Simulation summary

formula & space group & system & theory & electronic density of states near the Fermi level (within about 0.4 eV) [states/eV per atom] \\
\hline
TiCoNiZn & #216 & substitutional platinum on the cobalt site, substitution level 1/8 & r2SCAN meta-GGA & 0.741 \\